Calculated properties

formula & space group & case & theory & remark & result \\
\hline
Pb$_2$Hg$_2$ZnSe$_5$ & I$\bar{4}$m2 & - & PBEsol & - & calculated band-gap energy 0.61 eV \\
Cs3SO4Cl & P-43m & - & r2SCAN & - & mean atomic volume 28.2 Å^3/atom \\
La$_2$Sc$_4$As$_2$S & Cm & - & LDA & doubtful: it includes the strain energy of another functional's geometry & heat of formation -1.11 eV/atom \\
ordered Hg$_{0.5}$Zn$_{0.5}$Se$_{0.875}$Te$_{0.125}$ & P3m1 & - & r2SCAN & - & mean atomic volume 26.8 Å^3/atom \\
In$_2$ScPd$_3$ & P4/mmm & - & PET-OMat-S (machine-learned potential) & - & heat of formation -0.67 eV/atom \\
RhFeP2 & P21/m & - & PBEsol & - & mean atomic volume 12.2 Å^3/atom \\
Cd$_2$Sn$_2$ZnSe$_5$ & R3m & - & r2SCAN & - & calculated band-gap energy 0.00 eV \\
MnIr2Zn & P4/mmm & - & LDA & not the ground state & calculated band-gap energy 0.00 eV \\
Sc8Te3Se9 & C2 & - & HSE06 & - & calculated band-gap energy 1.20 eV \\
Zr$_5$Te$_4$ & I4/m & ε_[100] = +3%, uniaxial & r2SCAN & - & DOS near E$_F$ (about ±0.2 eV) 0.611 states/eV per atom; E$_{strained}$ − E$_{unstrained}$ 4.622 meV/atom; uniaxial tensile stress (negative in compression) 1.887 GPa \\
ordered Ti$_{0.8}$Zr$_{0.2}$Fe & P4/mmm & - & LDA & - & DOS near E$_F$ (about ±0.2 eV) 0.445 states/eV per atom \\
Ta$_4$Ru & I4/m & - & LDA & - & DOS near E$_F$ (about ±0.2 eV) 0.641 states/eV per atom \\
C8H6N2O2S4 & P-1 & at 2 GPa & r2SCANh & - & calculated band-gap energy 1.59 eV \\
NbVN$_2$ & Pmm2 & - & PBEsol & - & heat of formation -1.32 eV/atom \\
Rh$_2$Al$_3$ & Fddd & - & LDA & - & DOS near E$_F$ (about ±0.2 eV) 0.261 states/eV per atom \\
VPt3 & Pm-3m & - & MEAM (force field) & - & Hill shear modulus 82.46 GPa; Hill Young's modulus E$_H$ 225.6 GPa; single-crystal elastic constant C11 359.2 GPa; single-crystal elastic constant C12 246.2 GPa; single-crystal elastic constant C44 106.3 GPa; ν$_H$ 0.368 \\
MgScAlTe$_4$ & I$\bar{4}$ & - & PBEsol & - & low-frequency dielectric constant 10.5 \\
C15 PuPt$_2$ & - & - & rev-vdW-DF2 & - & DOS near E$_F$ (about ±0.2 eV) 2.612 states/eV per atom; spin polarisation in the vicinity of the Fermi level 86.03 %; largest local spin magnetic moment μ$_{spin}$ 5.122 Bohr magnetons \\
W$_2$Ru$_3$Ni & Cm & - & r2SCAN & - & heat of formation 0.17 eV/atom \\
GeBi2Se4 & R-3m & -1.6% biaxial strain in the (0001) plane & OFR2 & - & calculated band-gap energy 0.00 eV \\
Al$_3$BNP$_3$ & Cm & - & LDA & doubtful: it includes the strain energy of another functional's geometry & heat of formation -0.49 eV/atom \\
Cr2Co3Cu & P4/mmm & on the lattice of Cr2Rh3Cu & PBEsol & - & average nearest-neighbour interatomic distance 2.510 Å; average distance from the Co site to its 12 nearest neighbors 2.607 Å \\
Ca$_5$N$_2$SeS & Cm & - & PBEsol & - & electron effective mass m* 0.31 m_e \\
Mn$_3$FeNi$_4$ & P4/mmm & - & HSE06 & - & DOS near E$_F$ (about ±0.2 eV) 0.217 states/eV per atom; spin polarisation in the vicinity of the Fermi level 2.55 %; largest local spin magnetic moment μ$_{spin}$ 3.967 Bohr magnetons \\